Task: estimate the DFT-r2SCAN result for calcium stannate in Cmcm, orthorhombic.
Answer: strongest infrared line wavenumber 318 cm⁻¹, highest infrared intensity among the vibrational modes 788 km/mol, infrared intensity sum 3480 km/mol and highest polar longitudinal optical phonon frequency 725 cm⁻¹

Q: What does DFT-r2SCAN give for Sr$_{3}$C$_{3}$Te in P$\bar{6}$m2, hexagonal?
A: The strongest infrared line wavenumber is 1680 cm⁻¹, the highest infrared intensity among the vibrational modes is 3618 km/mol, the infrared intensity sum is 5947 km/mol and the highest polar longitudinal optical phonon frequency is 1728 cm⁻¹.

Task: estimate the r²SCAN+U and HSE06 result for BiFeF$_{6}$ in R$\bar{3}$, rhombohedral.
Answer: strongest infrared line wavenumber 393 cm⁻¹, highest infrared intensity among the vibrational modes 1465 km/mol, infrared intensity sum 3877 km/mol and highest polar longitudinal optical phonon frequency 588 cm⁻¹

Task: estimate the r²SCAN+rVV10 and r²SCAN result for Ge$_{2}$SeS in P2$_{1}$/m, monoclinic.
Answer: strongest infrared line wavenumber 218 cm⁻¹, highest infrared intensity among the vibrational modes 377 km/mol, infrared intensity sum 1602 km/mol and highest polar longitudinal optical phonon frequency 317 cm⁻¹